Task: estimate the r²SCAN+rVV10 result for the Ta₅B₆ (111)/NbSe₂ (0001) interface.
Answer: work of interfacial separation 1.57 J/m², smallest cross-interface atomic separation 2.09 Å and work function difference (Ta₅B₆ minus NbSe₂) -1.33 eV

Q: What does HSE06 give for I-42d CuAlS2(110) on I-42d CuGaS2(110)?
A: The Ev(CuAlS₂) - Ev(CuGaS₂) is -0.24 eV.